Calculated properties

crystal	expt.	functional	bulk modulus B [GPa]
wurtzite ZnO	bulk modulus = 144 GPa	vdW-DF-C09	155